intermetallic Ni$_{3}$Sn$_{4}$ in C2/m ((001) single crystal, in-plane transport perpendicular to [010], fully diffuse surface scattering (p = 0)) was studied in r2SCAN + a Boltzmann size-effect model (remark: not checked against measurements; its bulk resistivity comes from a calculation that missed its lab check), where its resistivity at 295 K for a film thickness of 5 nm equals 40.6 μΩ cm, its resistivity at 295 K for a film thickness of 10 nm equals 30.3 μΩ cm and its resistivity at 295 K for a film thickness of 20 nm equals 24.9 μΩ cm.

intermetallic CaAu$_{2}$ in Imma ((111) single crystal, in-plane transport perpendicular to [1-10], fully diffuse surface scattering (p = 0)) was studied in r2SCAN + a Boltzmann size-effect model (remark: not checked against measurements; its bulk resistivity comes from a calculation that missed its lab check), where its resistivity at 295 K for a film thickness of 5 nm equals 26.0 μΩ cm, its resistivity at 295 K for a film thickness of 10 nm equals 19.4 μΩ cm and its resistivity at 295 K for a film thickness of 20 nm equals 15.8 μΩ cm.

LiRh3 in Imm2 ((111) top surface, current in that plane and perpendicular to [10-1], single crystal with fully diffuse surfaces) was studied in r2SCAN + a Boltzmann size-effect model (remark: not checked against measurements; its bulk resistivity comes from a calculation that missed its lab check), where its resistivity at 295 K for a film thickness of 5 nm equals 27.8 μΩ cm, its resistivity at 295 K for a film thickness of 10 nm equals 22.8 μΩ cm and its resistivity at 295 K for a film thickness of 20 nm equals 20.2 μΩ cm.

MoPt2-type Pt$_{2}$W ((101) single crystal, in-plane transport perpendicular to [010], fully diffuse surface scattering (p = 0)) was studied in r2SCAN + a Boltzmann size-effect model (remark: not checked against measurements; its bulk resistivity comes from a calculation that missed its lab check), where its resistivity at 295 K for a film thickness of 5 nm equals 60.7 μΩ cm, its resistivity at 295 K for a film thickness of 10 nm equals 47.5 μΩ cm and its resistivity at 295 K for a film thickness of 20 nm equals 40.9 μΩ cm.